r2SCAN+SOC run on ordered SnSe0.5S1.5 (R-3m) finished: calculated band gap Eg = 1.03 eV